We ran HSE06 hybrid DFT on a Sb_Al center in GaAlSb2 in I-42d and found that its (2+/+) level relative to the valence band maximum is 0.50 eV, its (2+/+) level's depth below the conduction band minimum is 0.92 eV, its (+/0) level relative to the valence band maximum is 0.94 eV and its donor ionization energy (+/0) is 0.48 eV.
When F on O's site in NdMoO4Br in P-1 (site 2i at 0.19 0.43 0.7) is calculated with HSE06 hybrid DFT (remark: 4f levels left out), the (+/0) level relative to the valence band maximum is 1.93 eV and the donor ionization energy (+/0) is 1.14 eV.